a-InGaZnO (In:Ga:Zn = 2:1:2), In atom (bonded to 5 O at 2.07 to 2.32 Å), melt-quench model no. 1, without defects by r²SCAN (remark: such values missed their lab check, which had only other elements; a learned potential made the glass) -> C_Q (e²qQ/h) of ¹¹⁵In 249 MHz, quadrupolar asymmetry parameter ηQ 0.65